DFT results

magnesium orthosilicate (Fd3̄m) was studied in r2SCAN+rVV10, where its calculated largest energy gap near the Fermi level equals 5.977 eV and its calculated HOMO-LUMO energy gap ΔE_HL equals 5.977 eV. In the lab, Mg2SiO4 (forsterite, Pnma) shows a band gap of 8.8 eV.
The (10-10) surface of MgLaPd (P-62m) (6.6 Å film) was studied in HISS (remark: doubtful: it includes the strain energy of another functional's geometry), where its surface energy equals 1.03 J/m^2.